DFT results

La3S3Se2TeTl3 in No. 8, strained +5.4% in shear between [100] and [010]; GGA-PBEsol; calculated electronic band gap: 1.52 eV
AlPSeZn in No. 160, +1.6% biaxial strain parallel to (0001); r2SCAN0; calculated electronic band gap: 3.77 eV